First-principles data

[rev-vdW-DF2] loss of one F atom from adsorbed Zn(C2H5)F to the Pt(111) surface, leaving Zn(C2H5)* and F* (remark: this method missed its lab check): energy barrier for the surface reaction from the adsorbed initial state = 0.33 eV, ETS relative to the gas-phase reactant = -0.82 eV
[rev-vdW-DF2] reaction NiCl2* → NiCl* + Cl* on Ni-terminated δ-Ni2Si(100) (axes b < a < c) precovered with 5.7 Cl per nm², 1.05 nm² cell (remark: this method missed its lab check on clean surfaces' barriers; an adsorbed state may be short-lived; it may split as it lands; the saddle has no imaginary mode on a rigid slab): energy barrier for the surface reaction from the adsorbed initial state = 0.72 eV
[optB88-vdW//rev-vdW-DF2] H2O* → OH* + H* on Rh(111) precovered with 11.9 F/nm², 1.01 nm² cell (remark: the same calculation in rev-vdW-DF2 missed its lab check on clean surfaces' barriers): energy barrier for the surface reaction from the adsorbed initial state = 2.59 eV, reverse activation barrier from the separately adsorbed products = 0.54 eV, ETS relative to the gas-phase reactant = 1.07 eV, transition-state energy relative to that on the clean surface, both referenced to the gas phase = 0.64 eV
[r²SCAN+rVV10//rev-vdW-DF2] N(CH3)2* + SiF2* formation from SiF2N(CH3)2* on the (210) plane of HfSi with a terminating Si layer (unit cell edges b < c < a) (remark: the same calculation in rev-vdW-DF2 missed its lab check): energy barrier for the surface reaction from the adsorbed initial state = 0.86 eV
[RPBE//rev-vdW-DF2] splitting of surface-bound SiBrI into surface-bound SiI and one bromine adatom on the silicon/titanium-terminated (131) face of C54 TiSi2 (a-axis shortest, c-axis longest) (remark: a bond is so stretched that an adsorbate may be little more than its pieces; further bonds break past the saddle): energy barrier for the surface reaction from the adsorbed initial state = 0.01 eV
[rev-vdW-DF2] reaction RuCp2* → Ru(Cp)* + (Cp)* on Al-terminated RuAl(100) precovered with 14.9 Al per nm², 1.61 nm² cell (remark: this method missed its lab check on clean surfaces' barriers; the layer is metastable; DFT didn't follow the whole path): energy barrier for the surface reaction from the adsorbed initial state = 0.11 eV, ETS relative to the gas-phase reactant = -0.57 eV
[rev-vdW-DF2] the reaction Ir(CH2CHCH2)(CO)3* → Ir(CH2CHCH)(CO)3* + H* on Ir(111) precovered with 7.4 O per nm², 1.61 nm² cell (remark: this method missed its lab check on clean surfaces' barriers; a ligand is bound by another atom than usual; an adsorbed state may be short-lived; the barrier may be far too high, as the path may not begin at the reactant's lowest pose): energy barrier for the surface reaction from the adsorbed initial state = 1.32 eV
[RPBE//rev-vdW-DF2] reaction CN* → C* + N* on Ru/Si-terminated CsCl-type RuSi(110) precovered with 14.4 Si per nm², 0.97 nm² cell (remark: the surface itself rearranges; an adsorbed state may be short-lived; only an estimate, as no saddle converged): energy barrier for the surface reaction from the adsorbed initial state = 2.00 eV
[r²SCAN+rVV10//rev-vdW-DF2] SiH2I2* → SiHI2* + H* on F-precovered, Si-terminated NbSi2(10-12) (16.3 F/nm²), 1.53 nm² cell (remark: the same calculation in rev-vdW-DF2 missed its lab check on clean surfaces' barriers; the surface itself rearranges; it may split as it lands; the layer has a lower arrangement that the search missed; the layer rearranges into a higher form than its reference, and a lower one may exist; may include a further rebuilding of the surface; only an estimate, as no saddle converged): energy barrier for the surface reaction from the adsorbed initial state = 2.25 eV
[RPBE//rev-vdW-DF2] the reaction Ni(CH3N(CH2)CH2CH2N(CH3)CH3)Cl2* → NiCl2* + CH3N(CH2)CH2CH2N(CH3)CH3* on Al/Ni-terminated NiAl(110): energy barrier for the surface reaction from the adsorbed initial state = 0.25 eV
[rev-vdW-DF2] reaction Co(tmeda)Cl2* → Co(CH3N(CH3)CH2CHN(CH3)CH3)Cl2* + H* on Co/Si-terminated CoSi2(110), tmeda: tetramethylethylenediamine (remark: this method missed its lab check; a much lower path may exist; further bonds break past the saddle): energy barrier for the surface reaction from the adsorbed initial state = 1.06 eV, ETS relative to the gas-phase reactant = -1.39 eV
[rev-vdW-DF2] the reaction Me-amd* → CH3CNCH3* + CH3N* on Al/Cu-terminated η2-CuAl(001) (axes b < c < a), Me-amd: N,N'-dimethylacetamidinate (remark: this method missed its lab check; a much lower path may exist): energy barrier for the surface reaction from the adsorbed initial state = 1.28 eV
[RPBE//rev-vdW-DF2] reaction Hf(CpH)(NH2)CpCl* → Hf(CpH)(NH2)(Cp)* + Cl* on Hf/N-terminated HfN(100): energy barrier for the surface reaction from the adsorbed initial state = 0.26 eV
[optB88-vdW//rev-vdW-DF2] the reaction HCOOH* → HCO* + OH* on Mo(321) precovered with 3.0 (CH3)3CN per nm², 1.67 nm² cell (remark: the same calculation in rev-vdW-DF2 missed its lab check on clean surfaces' barriers; the layer rearranges into a lower form than its reference; the layer has a lower arrangement that the search missed; counts from the reactant's rearranged layer; the top may be too high, as its layer is in a higher form than the reactant's; the search may have missed a lower arrangement of the layer): energy barrier for the surface reaction from the adsorbed initial state = 0.36 eV
[optB88-vdW//rev-vdW-DF2] reaction CuI* → Cu* + I* on Al/Cu-terminated θ-CuAl2(101) (remark: the same calculation in rev-vdW-DF2 missed its lab check): energy barrier for the surface reaction from the adsorbed initial state = 0.02 eV, ETS relative to the gas-phase reactant = -3.22 eV
[RPBE//rev-vdW-DF2] surface reaction Al(C2H5)I2* → Al(C2H5)I* + I* on aluminum-terminated D023-ZrAl3(110): energy barrier for the surface reaction from the adsorbed initial state = 0.07 eV, ETS relative to the gas-phase reactant = -1.04 eV
[optB88-vdW//rev-vdW-DF2] the reaction CoCp(CO)2* → Co(cyclo[CCHCHCHCH])(CO)2* + H* on Co/Si-terminated CoSi(100) precovered with 1.9 (Cp) per nm², 1.56 nm² cell (remark: the same calculation in rev-vdW-DF2 missed its lab check on clean surfaces' barriers; an adsorbed state may be short-lived): energy barrier for the surface reaction from the adsorbed initial state = 0.37 eV
[rev-vdW-DF2] reaction Zr(CH3O)(MeCp)2(CH3)* → Zr(CH3O)(MeCp)2* + CH3* on Si-terminated ZrSi2(021) (axes c < a < b) (remark: this method missed its lab check; only an estimate, as no saddle converged): energy barrier for the surface reaction from the adsorbed initial state = 0.29 eV, ETS relative to the gas-phase reactant = -1.13 eV
[rev-vdW-DF2] dissociation of adsorbed SiH2Cl2 into adsorbed SiHCl2 and H on Cl-covered, Si-terminated tetragonal WSi2(112) (8.0 Cl nm⁻²), 1.24 nm² cell (remark: this method missed its lab check on clean surfaces' barriers; the surface itself rearranges; the layer rearranges into a lower form than its reference; the layer has a lower arrangement that the search missed; counts from the reactant's rearranged layer; the top may be too high, as its layer is in a higher form than the reactant's; may include a further rebuilding of the surface): energy barrier for the surface reaction from the adsorbed initial state = 2.16 eV
[rev-vdW-DF2] elementary step Si2Cl6* → 2 SiCl3* on a NiSi(111) slab exposing both Ni and Si and precovered with 1.7 CH2CHCH2/nm², 1.16 nm² cell (remark: this method missed its lab check on clean surfaces' barriers; the layer rearranges into a higher form than its reference, and a lower one may exist; DFT didn't follow the whole path): energy barrier for the surface reaction from the adsorbed initial state = 1.15 eV, ETS relative to the gas-phase reactant = 0.52 eV
[RPBE//rev-vdW-DF2] Cu(111): SiHOC(CF3)(CHC(CF3)(O))* -> SiOC(CF3)(CHC(CF3)(O))* + H* (remark: a lower path, on which other bonds change too, may exist): energy barrier for the surface reaction from the adsorbed initial state = 0.53 eV
[optB88-vdW//rev-vdW-DF2] the reaction Mo(HN(CH3)2)(N(CH3)2)3(NH2)* → Mo(N(CH3)2)3(NH2)* + HN(CH3)2* on Mo/N-terminated β-Mo2N(001) (remark: the same calculation in rev-vdW-DF2 missed its lab check; the barrier may be too low, as DFT didn't follow the whole path): energy barrier for the surface reaction from the adsorbed initial state = 0.70 eV
[optB88-vdW//rev-vdW-DF2] TiO(CH3CH(CH3)O)2* → TiO(CH3CH(CH3)O)* + CH3CH(CH3)O* step on TiN(100) (N/Ti termination) (remark: the same calculation in rev-vdW-DF2 missed its lab check): energy barrier for the surface reaction from the adsorbed initial state = 1.92 eV
[rev-vdW-DF2] reaction Sc(acac)3* → Sc(CH3C(O)CHC(CH2)O)(acac)2* + H* on Sc/Si-terminated ScSi(010) (axes c < a < b), acac: acetylacetonate (remark: this method missed its lab check): energy barrier for the surface reaction from the adsorbed initial state = 0.74 eV, ETS relative to the gas-phase reactant = -4.68 eV
[RPBE//rev-vdW-DF2] the reaction HCHO* → HCO* + H* on N-terminated ε-TaN(10-11): energy barrier for the surface reaction from the adsorbed initial state = 0.71 eV, ETS relative to the gas-phase reactant = -1.68 eV
[optB88-vdW//rev-vdW-DF2] SiH2Br_ads → SiHBr_ads + H_ads on silicon-terminated Mo5Si3(110) (remark: the same calculation in rev-vdW-DF2 missed its lab check): energy barrier for the surface reaction from the adsorbed initial state = 0.76 eV
[r²SCAN+rVV10//rev-vdW-DF2] elementary step Al(C2H5)3* → Al(C2H5)2* + C2H5* on CoAl(110) (Al/Co termination) precovered with 4.4 Cl per nm², 0.91 nm² cell (remark: the same calculation in rev-vdW-DF2 missed its lab check on clean surfaces' barriers; the layer rearranges into a higher form than its reference, and a lower one may exist; an adsorbed state may be short-lived; it may split as it lands; the saddle has no imaginary mode on a rigid slab; the slab's lower magnetic state isn't used): energy barrier for the surface reaction from the adsorbed initial state = 0.21 eV
[rev-vdW-DF2] the reaction Ru(cyclo[CH2CHCHCHCHCH])(PhEt)* → Ru(PhEt)* + cyclo[CH2CHCHCHCHCH]* on Ru(0001), PhEt: ethylbenzene (remark: this method missed its lab check; an adsorbate's ring lies on the surface, and has nearly left its metal; only an estimate, as no saddle converged): energy barrier for the surface reaction from the adsorbed initial state = 0.38 eV
[optB88-vdW//rev-vdW-DF2] decomposition of surface-bound Ni(CH2CHCH2)2 to surface-bound Ni(CH2CHCH2)(CH2CCH2) and H on Si-terminated NiSi2(111) bearing an H precoverage of 7.8 per nm², 1.15 nm² cell (remark: the same calculation in rev-vdW-DF2 missed its lab check on clean surfaces' barriers; the layer rearranges into a higher form than its reference, and a lower one may exist; the barrier may be too low, as DFT didn't follow the whole path): energy barrier for the surface reaction from the adsorbed initial state = 1.49 eV, ETS relative to the gas-phase reactant = -0.04 eV, transition-state energy relative to that on the clean surface, both referenced to the gas phase = 1.49 eV
[RPBE//rev-vdW-DF2] the reaction Ni(dmap)2* → Ni(CH3N(CH3)CH2C(CH3)O)(dmap)* + H* on Al-terminated Ni2Al3(10-11), dmap: 1-dimethylamino-2-propoxide: energy barrier for the surface reaction from the adsorbed initial state = 1.49 eV, ETS relative to the gas-phase reactant = -1.95 eV
[rev-vdW-DF2] reaction Mo((CH3)3CN)2(N(CH3)2)2* → Mo(CH3C(CH2)(CH3)N)((CH3)3CN)(N(CH3)2)2* + H* on Si-terminated tetragonal MoSi2(112) precovered with 4.8 H per nm², 1.65 nm² cell (remark: this method missed its lab check on clean surfaces' barriers): energy barrier for the surface reaction from the adsorbed initial state = 1.82 eV, ETS relative to the gas-phase reactant = -1.03 eV
[rev-vdW-DF2] reaction TiCl4* → TiCl3* + Cl* on Al-terminated γ-TiAl(110) precovered with 17.5 Al per nm², 1.37 nm² cell (remark: this method missed its lab check on clean surfaces' barriers; DFT didn't follow the whole path): energy barrier for the surface reaction from the adsorbed initial state = 0.21 eV, ETS relative to the gas-phase reactant = -0.65 eV, transition-state energy relative to that on the clean surface, both referenced to the gas phase = 1.22 eV